{"compound": "cleavage of N2H4* into NH2NH* and H* on the (0001) face of ruthenium predosed with 1.9 chd per square nanometre", "system": "1.59 nm² cell, chd: 1,3-cyclohexadiene", "method": "rev-vdW-DF2", "nitrogen-hydrogen distance in the activated complex (bond being broken) [angstrom]": 1.51, "ν‡ (magnitude of the imaginary frequency, fixed slab) [cm⁻¹]": 1149, "net Bader charge of the adsorbate at the transition state [e]": -0.22, "zero-point energy correction to the forward activation energy [eV]": -0.27}